DFT results

According to rev-vdW-DF2//r2SCAN+rVV10, the reaction Ru(tmm)(CO)3 → C7H5O3Ru* + H* (by C-H scission; Ru(tmm)(CO)3 = tricarbonyl(trimethylenemethane)ruthenium) at a full inhibitor layer of (dimethylamino)trimethylsilane (bound by SiMe3(NMe2) → SiC5H14N* + ½ H2; 1.9 per nm²) on Ru (0001), bare (1.57 nm² of surface per supercell) (remark: not checked against measurements; the inhibitors move aside, over an unknown barrier; the top may be a constrained point on the way into the layer) has a saddle-point energy relative to the isolated reactants of 1.13 eV and a transition-state energy difference between the inhibited and uninhibited surfaces (inhibited − uninhibited, each at its best site) of 4.16 eV.

At the r2SCAN+rVV10 level, the reaction N-H* + Mo(MeCp)(CO)2(NO) → N-Mo(CO)2(NO)* + MeCpH (Mo(MeCp)(CO)2(NO) = dicarbonyl(methylcyclopentadienyl)(nitrosyl)molybdenum) at a full inhibitor layer of acetylacetone (enol) (bound by Hacac + NH2* → C5H7O2* + NH3; 3.4 per nm²) on amorphous Si3N4 surface with 4.3 NH2 nm⁻² and 4.3 NH nm⁻² (1.16 nm² of surface per supercell) (remark: not checked against measurements; from a constrained structure, not a true saddle; its edge-sharing tetrahedra may be unusually reactive; one patch of a glass that a learned potential made; the slab has a lower form) shows a saddle-point energy relative to the isolated reactants of 5.16 eV, an Ea from the adsorbed state of 5.80 eV and a transition-state energy difference between the inhibited and uninhibited surfaces (inhibited − uninhibited, each at its best site) of 4.54 eV.

According to ωB97M-V//r2SCAN+rVV10, the reaction [C11H19O2]* + Mo(CO)6 → [C11H19O2]Mo(CO)5* + CO at a full inhibitor layer of 2,2,6,6-tetramethyl-3,5-heptanedione (enol) (bound by Hthd + OH* → C11H19O2* + H2O; 1.4 per nm²) on amorphous SiO2 surface bearing 4.1 OH groups per nm² (1.45 nm² of surface per supercell) (remark: not checked against measurements; an unconfirmed saddle; one patch of a glass that a learned potential made; the reference layer relaxed to a lower form; the slab has a lower form) has a saddle-point energy relative to the isolated reactants of 1.40 eV and an Ea from the adsorbed state of 2.04 eV.

According to r2SCAN+rVV10, the reaction O-H* + GaMe3 → O-GaMe2* + CH4 (GaMe3 = trimethylgallium) at a full inhibitor layer of aniline (bound by aniline + OH* → C6H6N* + H2O; 4.5 per nm²) on amorphous Al2O3 surface bearing 7.2 OH groups per nm² (1.11 nm² of surface per supercell) (remark: not checked against measurements; one patch of a glass that a learned potential made; the slab has a lower form) has a saddle-point energy relative to the isolated reactants of 0.97 eV, an Ea from the adsorbed state of 1.39 eV, a transition-state energy difference between the inhibited and uninhibited surfaces (inhibited − uninhibited, each at its best site) of 1.87 eV, a reaction energy from the separated reactants to the adsorbed products of 0.19 eV and a reaction energy including product desorption, relative to the separated reactants of -0.95 eV.

At the r2SCAN+rVV10 level, the reaction [C2H5O]* + Hf(OtBu)4 → OtBu* + [C2H5O]Hf(OtBu)3 (Hf(OtBu)4 = tetrakis(tert-butoxo)hafnium) at a full inhibitor layer of ethanol (bound by EtOH → C2H5O* + ½ H2; 4.7 per nm²), less one molecule per cell, on Cu (111), bare (1.48 nm² of surface per supercell) (remark: not checked against measurements; from a constrained structure, not a true saddle) shows a saddle-point energy relative to the isolated reactants of 0.38 eV and an Ea from the adsorbed state of 1.35 eV.

At the r2SCAN+rVV10 level, the reaction Mo(CO)6 → Mo(CO)5* + CO* at a full inhibitor layer of acetylacetone (enol) (bound by Hacac → C5H7O2* + ½ H2; 2.7 per nm²) on W (110), bare (1.48 nm² of surface per supercell) (remark: not checked against measurements; from a constrained structure, not a true saddle; other bonds change too; the inhibitors move aside, over an unknown barrier; the top may be a constrained point on the way into the layer) shows a saddle-point energy relative to the isolated reactants of 1.32 eV and a transition-state energy difference between the inhibited and uninhibited surfaces (inhibited − uninhibited, each at its best site) of 6.92 eV.

According to r2SCAN+rVV10, the reaction O-[C4H12NSi]* + HfCp(OMe)3 → O-Hf(C5H5)(OMe)2* + [C4H12NSi]OMe (HfCp(OMe)3 = (cyclopentadienyl)trimethoxohafnium) at a full inhibitor layer of bis(dimethylamino)dimethylsilane (bound by SiMe2(NMe2)2 + H* → SiC4H12N* + C2H7N; 1.7 per nm²), less one molecule per cell, on amorphous HfO2 with 6.7 OH per nm² (1.19 nm² cell) (remark: not checked against measurements; one patch of a glass that a learned potential made) has a saddle-point energy relative to the isolated reactants of -0.13 eV, an Ea from the adsorbed state of 1.91 eV, a reaction energy from the separated reactants to the adsorbed products of -0.42 eV and a reaction energy including product desorption, relative to the separated reactants of 0.60 eV.

At the optB88-vdW//r2SCAN+rVV10 level, the reaction [O]* + Mo(CO)6 → [O]Mo(CO)5* + CO at a full inhibitor layer of butanoic acid (bound by nPrCOOH → C4H7O* + O* + ½ H2; 3.9 per nm²), less one molecule per cell, on Mo (110), bare (1.54 nm² of surface per supercell) (remark: not checked against measurements; from a constrained structure, not a true saddle) shows a saddle-point energy relative to the isolated reactants of 0.18 eV and an Ea from the adsorbed state of 0.91 eV.

At the r2SCAN+rVV10 level, the reaction [CH3O]* + Hf(NMe2)4 → NMe2* + [CH3O]Hf(NMe2)3 (Hf(NMe2)4 = tetrakis(dimethylamido)hafnium) at a full inhibitor layer of trimethoxy(propyl)silane (bound by Si(nPr)(OMe)3 → SiC5H13O2* + CH3O*; 1.7 per nm²), less one molecule per cell, on bare TiN(100) (1.78 nm² cell) (remark: not checked against measurements; from a constrained structure, not a true saddle; its electronic state is in doubt; the constraint may raise the top; the products lie above the transition state) shows a saddle-point energy relative to the isolated reactants of -0.77 eV.

At the PBE0-D3(BJ) on r2SCAN+rVV10 geometries level, the reaction Si-N + H2O → Si-OH + H-N of one molecule with one Si-N bond in non-crystalline Si2N2O (single 1.88 Å bond picked for low TS energy, attacked Si 4-fold coordinated by N, leaving N 3-fold coordinated by Si with its other bonds at 89° and 156° to this one) (remark: barely checked against measurements; a learned potential made the glass; other bonds change too; probably about 0.2 eV too low, to judge by coupled cluster on molecules) shows a transition state energy ETS (referenced to the free gas and pristine glass) of 0.02 eV and an activation energy Ea from the lowest-energy pre-reaction state at the bond of 0.10 eV.

According to PBE0-D3(BJ) on r2SCAN+rVV10 geometries, the reaction Si-N + HF → Si-F + H-N of one molecule with one Si-N bond in amorphous Si36N22C28H54 (SiCN:H, [H] = 39 at.%) (at one 1.77 Å bond picked for a low transition state, with the attacked Si bonded to 1 H and 3 N, and the leaving N to 1 H and 2 Si at angles of 114° and 126° to the bond) (remark: barely checked against measurements; the glass is a bond-switching model; probably about 0.2 eV too low, to judge by coupled cluster on molecules; the highest of 2 saddles) has a transition state energy ETS (referenced to the free gas and pristine glass) of -0.22 eV and an activation energy Ea from the lowest-energy pre-reaction state at the bond of 0.45 eV.

According to PBE0-D3(BJ) on r2SCAN+rVV10 geometries, the reaction Si-O + H2 → Si-H + H-O of one molecule with one Si-O bond in borophosphosilicate glass with three B and two P to 14 Si (modelled as Si28B6P4O75) (mean over 3 typical bonds) (remark: barely checked against measurements; the glass is a bond-switching model; probably about 0.2 eV too low, to judge by coupled cluster on molecules; at some sites a higher saddle may lie on the way) has a transition state energy ETS (referenced to the free gas and pristine glass) of 2.59 eV and an activation energy Ea from the lowest-energy pre-reaction state at the bond of 2.54 eV.